Computed values

At the optB88-vdW//rev-vdW-DF2 level, CCHCH<sub>2</sub>CHCCH<sub>2</sub>CH<sub>2</sub>CHO* + O* → CCHCH<sub>2</sub>CHCCH<sub>2</sub>CH<sub>2</sub>CO* + OH* on Ir(111) (remark: the same calculation in rev-vdW-DF2 missed its lab check) shows an activation barrier from the separately adsorbed reactants of 0.72 eV.
At the DFT (PBEsol) level, the point defect C<sub>O</sub> in corundum (Al<sub>2</sub>O<sub>3</sub>) (+4 charge state, C relaxes to an interstitial-like position next to the vacated site) shows an on-site force constant of C (softest direction) of 10.0 eV/Å², an on-site force constant of C (intermediate direction) of 39.5 eV/Å² and an on-site force constant of C (stiffest direction) of 44.4 eV/Å².